Formula; System; Theory; Remark; Core-level Ir 4f7/2 binding energy (from the Fermi level, calibrated to one measured line) [eV]; Core-level Ir 4f7/2 binding-energy shift (relative to the substrate's own line) [eV]; Initial-state part of the Ir 4f7/2 shift (relative to the substrate's own line) [eV]; Final-state (screening) part of the Ir 4f7/2 shift (relative to the substrate's own line) [eV]
bare Ir(111); "surface Ir atom (bonded to 9 Ir, and to Si of the adsorbate; level with the adsorbate-free surface's top heavy atom; one of 2 alike) beside the adsorbed product of the step SiH2Cl* → SiH2* + Cl* (earlier: SiH2Cl2 dissociates at its bond to Cl), coverage 0.98 per nm²"; r2SCAN ΔSCF on r2SCAN+rVV10 geometries; "its lab check passed, but had no case like this; one H had left the Si atom beforehand, which the equation doesn't show; the product may have lower forms"; 60.37; -0.44; -0.57; 0.13